DFT results

Calculations on the (010) surface of Ta4W3 [Cm] (6.4 Å film) with HSE06 yield an average DOS within approximately ±0.2 eV of the Fermi level of 0.747 states/eV per atom.
Calculations on the (110) surface plane of PtRu [No. 123] (7.6 Å thick film) with r²SCAN+rVV10 yield an average DOS within approximately ±0.2 eV of the Fermi level of 1.483 states/eV per atom.
Calculations on the (100) surface plane of InCu2Lu2 [No. 127] (10.9 Å thick film) with HSE06 yield an average DOS within approximately ±0.2 eV of the Fermi level of 0.589 states/eV per atom.
Calculations on HfSc2P2 [No. 127] with optB88-vdW yield an average DOS within approximately ±0.2 eV of the Fermi level of 0.819 states/eV per atom.
Calculations on a (10-10) film of ZrNiAuAl (about 11 Å thick) with OFR2 yield an average DOS within approximately ±0.2 eV of the Fermi level of 0.639 states/eV per atom.
Calculations on Ti2TaW2Mo4 [C2/m] with HSE06 yield an average DOS within approximately ±0.2 eV of the Fermi level of 0.630 states/eV per atom.
Calculations on a slab model of the (100) surface of Ga4Ti2La (thickness ≈ 14 Å, indices referred to the ordered cell, Al substituted for the outermost Ga) with HSE06 yield an average DOS within approximately ±0.2 eV of the Fermi level of 0.787 states/eV per atom.
With r²SCAN-L, we obtain for Ti2PdGe2 [No. 127] an average DOS within approximately ±0.2 eV of the Fermi level of 0.657 states/eV per atom.
With HISS, we obtain for Ga2In2Ca [No. 139] an average DOS within approximately ±0.2 eV of the Fermi level of 0.206 states/eV per atom.
Calculations on the (110) surface plane of fluorite PaO2 (3.8 Å thick film) with PBEsol yield an average DOS within approximately ±0.2 eV of the Fermi level of 1.589 states/eV per atom.
Calculations on the (101) surface plane of ordered Sr2.5Ca0.5Zn2 [No. 123] (11.3 Å thick film) with PBEsol yield an average DOS within approximately ±0.2 eV of the Fermi level of 0.895 states/eV per atom.
With r2SCAN, we obtain for the (001) surface plane of Pt6Rh2Ru [No. 12] (7.8 Å thick film) an average DOS within approximately ±0.2 eV of the Fermi level of 1.622 states/eV per atom.
Calculations on SnIn5Ag2 [No. 8] with optB88-vdW yield an average DOS within approximately ±0.2 eV of the Fermi level of 0.391 states/eV per atom.
With rVV10, we obtain for the (010) surface plane of Al6NiTi [No. 12] (9.8 Å thick film) an average DOS within approximately ±0.2 eV of the Fermi level of 0.604 states/eV per atom.
Calculations on a (001) film of TiPtAu (about 8 Å thick (on the ordered crystal's own axes), with Cu for the outermost Au) with BEEF-vdW yield an average DOS within approximately ±0.2 eV of the Fermi level of 1.061 states/eV per atom.
Calculations on PtCoGe [P3m1] with LDA yield an average DOS within approximately ±0.2 eV of the Fermi level of 0.751 states/eV per atom and a maximum local spin moment of 0.000 μ_B.